crystal, symmetry, case, functional, remark, result, experiment
CMnV, "P4/nmm, tetragonal", -, DFT (r2SCAN), -, shear modulus μ 89 GPa; modulus of elasticity in tension 222 GPa, -
Tl2Te, P63/mmc, -, r2SCAN+rVV10, -, enthalpy of formation -0.29 eV per atom, "Tl2Te (C2/c): formation enthalpy -19.2 kcal/mol, or -0.278 eV/atom (298 K)"
AsGaSZn, "R3m, rhombohedral", "light: 638, lifetime: 1, gap: HSE06, bands: semilocal", "a photovoltaic cell's simulation (drift-diffusion, with HSE06's gap and AMSET on r2SCAN's bands)", -, power conversion efficiency under 638 nm laser illumination 52.6 %; open-circuit photovoltage under laser excitation at 638 nm 1.30 V; Isc per watt of incident laser power at 638 nm 502 mA/W; J–V curve fill factor at a laser wavelength of 638 nm 81 %, -
CoCr2Sc, "P4mm, tetragonal", -, DFT (r2SCAN), -, average volume per atom 14.3 Å³ per atom, -
CoGa2Te6V, "P2/m, monoclinic", -, r2SCAN+rVV10, the magnetic order is undecided, magnetic moment per atom 0.00 μB per atom, -
Ga2NSc6, "Fm-3m, cubic", -, DFT (r2SCAN), -, shear modulus μ 48 GPa; modulus of elasticity in tension 120 GPa, -
As2CaMn2, "P-3m1, trigonal", -, DFT (r2SCAN), -, magnetic moment per atom 0.00 μB per atom, -
AuHgTe2, "C2/m, monoclinic", -, r2SCAN+rVV10, -, compression modulus 34 GPa, -